Calculated properties

When a (1 1 1)-oriented surface of orthorhombic Al3C3Y [Pnma] is calculated with r²SCAN+rVV10, the γ_surf is 2.03 J/m².
When orthorhombic ClF2Pr [Pnma] is calculated with r²SCAN+rVV10 (on a learned potential's structures, which DFT didn't relax again where its forces were small, with any size correction from that potential's own relaxations), the F vacancy migration barrier along the lowest-energy path is 0.12 eV.
We ran r²SCAN on rhombohedral InSn4Te2 [R-3m] (ISPIN = 1) and found that its average volume per atom is 35.6 A^3/atom.
We ran HSE06 on hexagonal AlLa3MgS7 [P63] and found that its calculated direct gap Eg^dir is 3.60 eV and its calculated band gap in the presence of spin-orbit coupling is 3.26 eV.
When orthorhombic Mg23S6SnTe18 [Amm2] is calculated with HSEsol, the total magnetic moment per atom is 0.00 μ_B/atom.
We ran r²SCAN on a neutral Ba vacancy in BaPtSn2 [Cmcm] and found that its net magnetic moment of the vacancy supercell relative to the pristine supercell is 0.00 Bohr magnetons.
When orthorhombic B6Mn6Zn [Cmmm] is calculated with PBEsol, the B0 is 255 GPa.
We ran HSE06 on AgCuReCl6 [R-3] and found that its calculated band gap is 2.26 eV.
We ran HSE06 on monoclinic Mg6MoO32Te3Zn14 [C2] and found that its ΔEf is -1.74 eV per atom.
When monoclinic CN4Sc3ThZr [Cm] is calculated with r²SCAN, the B0 is 188 GPa.
When a (0001)-oriented surface of rhombohedral AsO3Tl [R-3] is calculated with r²SCAN+rVV10, the E_vac − E_VBM (semilocal DFT) is 4.94 eV and the semilocal EA is 2.36 eV.
When trigonal Cl4GaI5Sn3 [P-3] is calculated with HSE06+D3, the ΔEf is -0.80 eV per atom.
When monoclinic Hf4N24Ta11 [C2] is calculated with a learned potential, on a structure that the potential relaxed and DFT didn't, the MLIP-relaxed volume (no DFT relaxation) is 12.13 A^3/atom, the MLFF formation energy E_form of the MLFF-optimised structure without DFT re-optimisation is -1.135 eV per atom and the MLP-predicted formation energy with respect to competing phases for a structure relaxed by the MLP only, without DFT is 96 meV/atom.
When PbO2 [P-3m1] is calculated with r²SCAN, the mass density is 8.72 g/cm3 and the cohesive energy Ec is 3.65 eV per atom. Experiment gives PbO2 (rutile, P42/mnm) a cohesive energy of 232.3 kcal/mol, or 3.358 eV per atom. Experiment gives PbO2 (tetragonal, P42/mnm) a density of 9.375 g/cm³ (293 K).
We ran HSE06 on tetragonal BaO4SrTi [P4/nmm] and found that its calculated band gap is 3.47 eV.
We ran G₀W₀@r²SCAN on monoclinic O20PbSn9 [P2/m] and found that its calculated electronic energy gap Eg in the G0W0 approximation is 2.86 eV.